1. HCOOH* → CHOH* + O* on Cp-precovered Ru(0001) (1.9 Cp/nm²), periodic surface cell of 1.59 square nanometres: harmonic transition-state theory on RPBE//rev-vdW-DF2 (remark: any barrier to entering the layer is left out) log10 of the reaction probability per collision from the gas (300 °C, if the layer doesn't block it) -13.9
2. cleavage of CO₂* into CO* and O* on Mo(321) with 9.0 CO per nm² preadsorbed, periodic surface cell of 1.11 square nanometres: harmonic transition-state theory on RPBE//rev-vdW-DF2 (remark: the layer has a lower arrangement that the search missed; the barrier may be far too high, as the path may not begin at the reactant's lowest pose; the layer rearranges into a higher form than its reference, and a lower one may exist; the search may have missed a lower arrangement of the layer; any barrier to entering the layer is left out) log10 of the reaction probability per collision from the gas (300 °C, if the layer doesn't block it) -6.8
3. surface reaction Ir(CH₂CHCH₂)(CO)₃(ads) → Ir(CH₂CHCH₂)(CO)₂(ads) + CO(ads) on Ir(111) at an initial CO coverage of 5.6 nm⁻², periodic surface cell of 1.61 square nanometres: harmonic transition-state theory on rev-vdW-DF2 (remark: this method missed its lab check on clean surfaces' barriers; the barrier may be far too high, as the path may not begin at the reactant's lowest pose; may be too fast, as any rise to the separated fragments isn't counted) log10 of the reaction probability per collision from the gas (300 °C, if the layer doesn't block it) 0.0